Calculations on triclinic AgCdF5 (silver cadmium fluoride) (P-1, #2) with r2SCAN yield a density of 4.76 g/cm3, an energy relative to competing phases of 52 meV/atom and an E_coh of 2.90 eV/atom.
Calculations on cubic aluminium antimonide (AlSb) (I-43d, #220) with r²SCAN+rVV10 yield a density of 4.38 g/cm3, an energy relative to competing phases of 188 meV/atom and an E_coh of 3.32 eV/atom. Measurements on AlSb (cubic, F-43m) find a density of 4.26 g/cm³ (298 K). Measurements on AlSb (zincblende, F-43m) find a cohesive energy of 165 kcal/mol.
With r2SCAN, we obtain for orthorhombic Cu7O8 (copper oxide) (Fmmm, #69) a density of 5.71 g/cm3, an energy relative to competing phases of 45 meV/atom, an E_coh of 4.01 eV/atom and a DOS at the Fermi level of 0.25 per eV per atom.
Calculations on tetragonal Nb-Rh compound Nb2Rh (I4/mcm, #140) with PBE yield a density of 9.25 g/cm3, an energy relative to competing phases of 70 meV/atom, an E_coh of 6.83 eV/atom and a DOS at the Fermi level of 0.87 per eV per atom.